{"compound": "ZnBeO2", "space_group": "Pna21", "method": "derived from a search for surface states (r2SCAN)", "remark": "may differ on a face or cut of like energy", "fraction of the bulk semilocal band gap retained at the surface [%]": 93}
{"compound": "weberite strontium pyroantimonate", "method": "derived from a search for surface states (r2SCAN)", "fraction of the bulk semilocal band gap retained at the surface [%]": 62}
{"compound": "ScVO4", "space_group": "Cmcm", "method": "derived from a search for surface states (r2SCAN)", "remark": "may differ on a face or cut of like energy", "fraction of the bulk semilocal band gap retained at the surface [%]": 81}
{"compound": "Cu₂ZnSiTe₂Se₂", "space_group": "C2", "method": "derived from a search for surface states (r2SCAN+rVV10)", "remark": "may differ on a face or cut of like energy", "fraction of the bulk semilocal band gap retained at the surface [%]": 100}
{"compound": "BaSn3O4", "space_group": "P-62c", "method": "derived from a search for surface states (r2SCAN)", "fraction of the bulk semilocal band gap retained at the surface [%]": 100}
{"compound": "Cd2GaPN4", "space_group": "I-4", "method": "derived from a search for surface states (r2SCAN)", "remark": "may differ on a face or cut of like energy", "fraction of the bulk semilocal band gap retained at the surface [%]": 69}
{"compound": "Zn2PN3", "space_group": "Cmc21", "method": "derived from a search for surface states (r2SCAN)", "fraction of the bulk semilocal band gap retained at the surface [%]": 94}
{"compound": "SrCd₂P₂", "space_group": "P-3m1", "method": "derived from a search for surface states (r2SCAN)", "remark": "may differ on a face or cut of like energy", "fraction of the bulk semilocal band gap retained at the surface [%]": 100}
{"compound": "MgGa2SiN4", "space_group": "Pmn21", "method": "derived from a search for surface states (r2SCAN)", "remark": "may differ on a face or cut of like energy", "fraction of the bulk semilocal band gap retained at the surface [%]": 80}
{"compound": "wurtzite-derived Zn₃MoN₄", "method": "derived from a search for surface states (r2SCAN)", "remark": "may differ on a face or cut of like energy", "fraction of the bulk semilocal band gap retained at the surface [%]": 91}
{"compound": "samarium vanadate", "space_group": "I4₁/a", "method": "derived from a search for surface states (r2SCAN)", "remark": "4f levels left out", "fraction of the bulk semilocal band gap retained at the surface [%]": 98}
{"compound": "Sr2CaTeO6", "space_group": "P21/c", "method": "derived from a search for surface states (r2SCAN)", "remark": "may differ on a face or cut of like energy", "fraction of the bulk semilocal band gap retained at the surface [%]": 47}
{"compound": "SbSiTe₃", "space_group": "R-3", "method": "derived from a search for surface states (r2SCAN+rVV10)", "fraction of the bulk semilocal band gap retained at the surface [%]": 100}
{"compound": "Ag2Te4O11", "space_group": "P-1", "method": "derived from a search for surface states (r2SCAN)", "fraction of the bulk semilocal band gap retained at the surface [%]": 98}
{"compound": "Be₂SnSiAs₄", "space_group": "I-4", "method": "derived from a search for surface states (r2SCAN)", "remark": "may differ on a face or cut of like energy", "fraction of the bulk semilocal band gap retained at the surface [%]": 46}
{"compound": "Cd₂Si₂AsP₃", "space_group": "C2", "method": "derived from a search for surface states (r2SCAN)", "remark": "may differ on a face or cut of like energy", "fraction of the bulk semilocal band gap retained at the surface [%]": 74}
{"compound": "SrThN₂", "space_group": "R-3m", "method": "derived from a search for surface states (r2SCAN)", "fraction of the bulk semilocal band gap retained at the surface [%]": 100}
{"compound": "SrSnS₃", "space_group": "Pnma", "method": "derived from a search for surface states (r2SCAN+rVV10)", "remark": "may differ on a face or cut of like energy", "fraction of the bulk semilocal band gap retained at the surface [%]": 69}
{"compound": "GaAlAsP", "space_group": "R3m", "method": "derived from a search for surface states (r2SCAN)", "remark": "may differ on a face or cut of like energy", "fraction of the bulk semilocal band gap retained at the surface [%]": 79}
{"compound": "ordered CdTe₀.₈₇₅S₀.₁₂₅", "space_group": "F-43m", "method": "derived from a search for surface states (r2SCAN+rVV10)", "fraction of the bulk semilocal band gap retained at the surface [%]": 100}
{"compound": "ordered In₁.₅Ga₀.₅O₃", "space_group": "R-3", "method": "derived from a search for surface states (r2SCAN)", "remark": "may differ on a face or cut of like energy", "fraction of the bulk semilocal band gap retained at the surface [%]": 48}
{"compound": "chalcopyrite cadmium silicon arsenide", "space_group": "I-42d", "method": "derived from a search for surface states (r2SCAN)", "remark": "may differ on a face or cut of like energy", "fraction of the bulk semilocal band gap retained at the surface [%]": 79}
{"compound": "brownmillerite Sr2In2O5", "space_group": "Ima2", "method": "derived from a search for surface states (r2SCAN)", "remark": "may differ on a face or cut of like energy", "fraction of the bulk semilocal band gap retained at the surface [%]": 99}
{"compound": "IrP₃O₉", "space_group": "P-1", "method": "derived from a search for surface states (r2SCAN)", "remark": "may differ on a face or cut of like energy", "fraction of the bulk semilocal band gap retained at the surface [%]": 43}
{"compound": "bytízite (Cu₃SbSe₃)", "method": "derived from a search for surface states (r2SCAN)", "remark": "may differ on a face or cut of like energy", "fraction of the bulk semilocal band gap retained at the surface [%]": 96}
{"compound": "orthorhombic calcium metatantalate", "method": "derived from a search for surface states (r2SCAN)", "fraction of the bulk semilocal band gap retained at the surface [%]": 84}
{"compound": "Mg₂Ge₂As₃P", "space_group": "C2", "method": "derived from a search for surface states (r2SCAN)", "fraction of the bulk semilocal band gap retained at the surface [%]": 61}
{"compound": "Al₄SiC₄", "space_group": "P6₃mc", "method": "derived from a search for surface states (r2SCAN)", "remark": "may differ on a face or cut of like energy; a learned potential puts a cut that couldn't be used 0.64 J/m² lower", "fraction of the bulk semilocal band gap retained at the surface [%]": 0.00}
{"compound": "CaHf4N6", "space_group": "Cmcm", "method": "derived from a search for surface states (r2SCAN)", "fraction of the bulk semilocal band gap retained at the surface [%]": 61}
{"compound": "BaLa₂O₄", "space_group": "Pnma", "method": "derived from a search for surface states (r2SCAN)", "fraction of the bulk semilocal band gap retained at the surface [%]": 89}
{"compound": "HgZn4S5", "space_group": "I-4", "method": "derived from a search for surface states (r2SCAN+rVV10)", "remark": "may differ on a face or cut of like energy", "fraction of the bulk semilocal band gap retained at the surface [%]": 99}
{"compound": "InAl₂As₃", "space_group": "Cc", "method": "derived from a search for surface states (r2SCAN)", "remark": "may differ on a face or cut of like energy", "fraction of the bulk semilocal band gap retained at the surface [%]": 83}